Calculated properties

At the DFT-PBE level, In2GaAl3N6 (space group P3m1) shows a calculated largest eigenvalue gap in the neighborhood of the Fermi level of 1.024 eV and a calculated energy gap between occupied and unoccupied states of 1.024 eV.

According to DFT-PBEsol, a neutral Co vacancy in HfCo2 (space group Fd-3m) (24-atom cell) has a D(E) averaged from about 0.4 eV below to about 0.4 eV above E_F of 1.295 states/eV per atom, a spin polarisation in the vicinity of the Fermi level of -15.71 %, a total spin moment per cell of 4.933 μB and a largest local magnetic moment (spin contribution) of 0.419 μB.